First-principles data

When NiCoO2 in Pnnm, #58 is calculated with r2SCAN+U, the maximum local moment m_max is 2.57 μB, the spontaneous magnetization is 0.00 T and the min(E_non-FM) − E_FM is -78.3 meV per magnetic atom.

We ran HSE06 hybrid DFT on Ag4WO5 in P42_12, #90 and found that its magnetic moment is 0.00 μB per atom.

We ran r2SCAN+rVV10 on Ti2CN4 in Pnma, #62 and found that its calculated VBM–CBM gap is 1.07 eV.

When Nb5Co4Ge in R3m, #160 is calculated with r2SCAN meta-GGA, the volumetric mass density is 8.65 g/cc, the decomposition energy (negative if stable) is 214 meV per atom, the cohesive energy (E_coh) is 5.52 eV per atom and the electronic density of states at the Fermi level N(E_F) is 0.48 per eV per atom.

When NiScSe in Pnma, #62 is calculated with r2SCAN+rVV10, the volumetric mass density is 6.66 g/cc, the decomposition energy (negative if stable) is 376 meV per atom, the cohesive energy (E_coh) is 4.86 eV per atom and the electronic density of states at the Fermi level N(E_F) is 0.70 per eV per atom.

When Ga2Ge7 in P31m, #157 is calculated with r2SCAN meta-GGA, the volumetric mass density is 5.19 g/cc, the decomposition energy (negative if stable) is 66 meV per atom, the cohesive energy (E_coh) is 3.58 eV per atom and the electronic density of states at the Fermi level N(E_F) is 0.37 per eV per atom.

We ran r2SCAN meta-GGA on LaVAl2 in R-3m and found that its magnetic moment is 0.00 μB per atom.

When a Lu2TiTa2Ru10Sn5(100) slab in I4/mmm, #139 is calculated with r2SCAN meta-GGA, the WF is 4.25 eV.

When LuTaRu4Sn2 in P4/mmm, #123 is calculated with r2SCAN meta-GGA, the atomic volume is 16.4 Å3/atom.

We ran GW (G₀W₀@r2SCAN) on berlinite (AlPO4) in P3121 and found that its calculated VBM–CBM gap is 9.70 eV. In the lab, AlPO4 (phase not stated) shows an optical gap of 8.1 eV.

When SrScO in P4/nmm is calculated with r2SCAN meta-GGA, the magnetic moment is 0.00 μB per atom.

We ran r2SCAN+rVV10 on BaWC2 in P1, #1 (remark: the magnetic order is undecided) and found that its magnetic moment is 0.01 μB per atom.

We ran r2SCAN meta-GGA on BaNb2Co2As4 in Imma, #74 and found that its formation energy from the elements is -0.62 eV per atom.

We ran r2SCAN+U on Ni3CoMnGeO8 in R3m and found that its magnetic moment is 0.00 μB per atom.

When Bi2CrSbS6 in P2_1/m, #11 is calculated with r2SCAN meta-GGA (remark: the magnetic order is undecided), the magnetic moment is 0.30 μB per atom.

We ran r2SCAN meta-GGA on TiW2Fe in Fm-3m, #225 and found that its maximum local moment m_max is 2.34 μB, its spontaneous magnetization is 0.25 T, its unsigned degree of spin polarisation at E_F is 29 % and its min(E_non-FM) − E_FM is 36 meV per magnetic atom.

We ran r2SCAN meta-GGA on Co4Ni in R-3m, #166 and found that its shear elastic modulus is 109 GPa and its elastic modulus (E) is 280 GPa.

We ran r2SCAN+rVV10 on NiAuTe in Pnma, #62 and found that its volumetric mass density is 11.54 g/cc, its decomposition energy (negative if stable) is 160 meV per atom, its cohesive energy (E_coh) is 3.72 eV per atom and its electronic density of states at the Fermi level N(E_F) is 0.55 per eV per atom.

When a V4N5(001) slab in I4/m, #87 is calculated with r2SCAN meta-GGA, the WF is 4.09 eV.

When HfTi3O5 in Imm2, #44 is calculated with r2SCAN+U (remark: the magnetic order is undecided), the maximum local moment m_max is 0.72 μB, the spontaneous magnetization is 0.06 T and the unsigned degree of spin polarisation at E_F is 26 %.

We ran r2SCAN meta-GGA on FeTiN in P4/nmm and found that its volumetric mass density is 6.19 g/cc, its decomposition energy (negative if stable) is 84 meV per atom, its cohesive energy (E_coh) is 5.92 eV per atom and its electronic density of states at the Fermi level N(E_F) is 0.34 per eV per atom.

When a full-Heusler ScPd2Pb(110) slab is calculated with r2SCAN meta-GGA, the surface energy σ is 1.03 J/m2.

When Na2CaMn3Si6O18 in P1 is calculated with r2SCAN+U, the shear elastic modulus is 50 GPa and the elastic modulus (E) is 127 GPa.

When RbTiCdAs2 in Cmmm (no spin) is calculated with r2SCAN meta-GGA, the calculated VBM–CBM gap is 0.00 eV.